Simulation summary

CH3N(CH3)CH2CHN(CH2)CH3(ads) → CH3N(CH3)CH2CN(CH2)CH3(ads) + H(ads) on CoAl(110) with mixed Al/Co termination was studied in rev-vdW-DF2, where its C-H distance in the transition state (breaking bond) equals 1.64 Å, its magnitude of the transition state's imaginary frequency (rigid slab) equals 716 cm-1, its net Bader charge on the adsorbate in the transition state equals -1.34 e and its zero-point correction to the forward barrier equals -0.19 eV.
An inhibitor layer of 1,3-diisopropylimidazol-2-ylidene (bound by IiPr + H* → C9H17N2*) on a-SiO2 slab with 4.1 surface OH per nm² (lateral cell area: 1.45 nm²) was studied in rev-vdW-DF2//r2SCAN+rVV10 (remark: r2SCAN+rVV10 missed its lab check on layers' densities and losses; one more molecule would fit; one patch of a glass that a learned potential made; the slab has a lower form), where its reaction energy per added molecule (from 0 to 0.7 per nm²) equals -2.45 eV and its reaction energy per added molecule (from 0.7 to 1.4 per nm²) equals -1.71 eV.
Within HSE06 hybrid DFT, C on O's site next to a vacancy of O in monoclinic HfO2 (P21/c) (in its lowest form at each charge) (remark: the supercell may bias an open shell's anisotropy; not checked against measurements) is found to have a change in formation energy at a hydrostatic volume change of -1.5% (charge -1, Fermi level at the valence band top) of 109 meV, a change in formation energy at a hydrostatic volume change of +1.5% (charge -1, Fermi level at the valence band top) of -80 meV, a change in formation energy at -2% biaxial strain in the (001) plane (charge -1, Fermi level at the valence band top) of 168 meV, a change in formation energy at +2% biaxial strain in the (001) plane (charge -1, Fermi level at the valence band top) of -161 meV, a change in formation energy at -1% strain under uniaxial stress along [100] (charge -1, Fermi level at the valence band top) of 70 meV and a change in formation energy at +1% strain under uniaxial stress along [100] (charge -1, Fermi level at the valence band top) of -67 meV.
Within HSE06 hybrid DFT, Pt_Mo in free-standing monolayer 2H-MoTe2 (remark: may be a broken-symmetry spin state; such sites, shapes and spins missed their lab check) is found to have a net spin moment (charge -2) of 0.0 μB.